Simulation summary

We ran r²SCAN on the 30-degree Shockley partial in cubic ZnTe (F-43m) (Burgers vector b = 1/6⟨112⟩, ξ = ⟨110⟩, glide on (111), lowest-energy core configuration among those tried, dipole supercell, d_core–core = 21 Å) (remark: the same calculation in HSE06 missed its lab check) and found that its highest occupied level relative to the bulk VBM, over both cores (bulk band gap 1.8 eV) is 0.44 eV and its E_LUMO − E_VBM(bulk), lowest over both cores (bulk Eg = 1.8 eV) is 1.64 eV.
We ran dielectric-dependent r²SCAN hybrid on r²SCAN geometries on the 60° perfect dislocation in cubic Si (Fd-3m) (Burgers vector 1/2⟨110⟩, line along ⟨110⟩, glide plane (111), core structure: glide set, with a 5/7 ring and its core atoms paired along the line, dipole array with cores 18 Å apart) (remark: the same calculation in HSE06 missed its lab check) and found that its energy of the highest occupied state above the bulk valence band maximum, for a bulk band gap of 1.14 eV is 0.22 eV and its lowest empty electronic level referenced to the bulk Ev (Eg,bulk = 1.14 eV) is 0.70 eV.
We ran r²SCAN on the 30-degree Shockley partial in cubic AlSb (F-43m) (Burgers vector 1/6⟨112⟩, line along ⟨110⟩, glide plane (111), core structure: glide set, with its core atoms paired along the line, dipole array with cores 21 Å apart) (remark: the same calculation in HSE06 missed its lab check) and found that its highest occupied level relative to the bulk VBM, over both cores (bulk band gap 1.52 eV) is 0.14 eV and its E_LUMO − E_VBM(bulk), lowest over both cores (bulk Eg = 1.52 eV) is 1.00 eV.
We ran HSE06 on r²SCAN geometries on the 30° basal-plane Shockley partial in hexagonal AlN (P6_3mc) (Burgers vector 1/3⟨1-100⟩, line along ⟨11-20⟩, glide plane (0001), core structure: shuffle set, without the glide set's core column, dipole array with cores 14 Å apart) (remark: this method missed its lab check) and found that its highest occupied level relative to the bulk VBM, over both cores (bulk band gap 5.59 eV) is 1.17 eV and its E_LUMO − E_VBM(bulk), lowest over both cores (bulk Eg = 5.59 eV) is 2.31 eV.
We ran HSE06 on r²SCAN geometries on the non-dissociated screw dislocation in cubic Ge (Fd-3m) (Burgers vector 1/2⟨110⟩, line along ⟨110⟩, core structure: shuffle set, in the middle of a six-membered ring, dipole array with cores 19 Å apart) (remark: this method missed its lab check; the cell has little or no gap, so it may not be converged) and found that its energy of the highest occupied state above the bulk valence band maximum, for a bulk band gap of 0.77 eV is 0.20 eV and its lowest empty electronic level referenced to the bulk Ev (Eg,bulk = 0.77 eV) is 0.31 eV.
We ran HSE06 on r²SCAN geometries on the 60° perfect dislocation in cubic GaSb (F-43m) (Burgers vector 1/2⟨110⟩, line along ⟨110⟩, glide plane (111), core structure: glide set, with a 5/7 ring and a single period, dipole array with cores 21 Å apart) (remark: this method missed its lab check) and found that its highest occupied level relative to the bulk VBM, over both cores (bulk band gap 0.78 eV) is 0.14 eV and its E_LUMO − E_VBM(bulk), lowest over both cores (bulk Eg = 0.78 eV) is 0.54 eV.